{"formula": "Zr2Sb", "sg": "I4/mmm", "xc": "r²SCAN", "heat of formation [eV atom⁻¹]": -0.74}
{"formula": "CaLaH4F", "sg": "R3m", "xc": "r²SCAN", "heat of formation [eV atom⁻¹]": -1.40}
{"formula": "Rh2Be", "sg": "I4/mcm", "xc": "GGA-PBEsol", "heat of formation [eV atom⁻¹]": -0.30}
{"formula": "CdIn2Se4", "sg": "I-42m", "xc": "HSE", "heat of formation [eV atom⁻¹]": -0.70}
{"formula": "GaBr2O4(ClO2)", "sg": "P21", "xc": "r²SCAN", "heat of formation [eV atom⁻¹]": -0.22}
{"formula": "ScNiGe", "sg": "Pnma", "xc": "r²SCAN+rVV10", "heat of formation [eV atom⁻¹]": -0.87}
{"formula": "PtI4", "sg": "C2/c", "xc": "rev-vdW-DF2", "heat of formation [eV atom⁻¹]": -0.10, "experiment": "PtI4 (phase not stated): formation enthalpy -72.8 kJ/mol, or -0.151 eV/atom (298 K)"}
{"formula": "LiNiSi2", "sg": "Fm-3m", "xc": "r²SCAN", "heat of formation [eV atom⁻¹]": -0.09}
{"formula": "YbIn2Te4", "sg": "Cccm", "xc": "r²SCAN+rVV10", "heat of formation [eV atom⁻¹]": -0.78}
{"formula": "KMg4As3", "sg": "P4/mmm", "xc": "r²SCAN+rVV10", "heat of formation [eV atom⁻¹]": -0.78}
{"formula": "Cs2RbAlCl6", "sg": "Fm-3m", "xc": "r²SCAN", "heat of formation [eV atom⁻¹]": -2.13}
{"formula": "Li5I2Br3", "sg": "C2/m", "xc": "r²SCAN+D4", "heat of formation [eV atom⁻¹]": -1.58}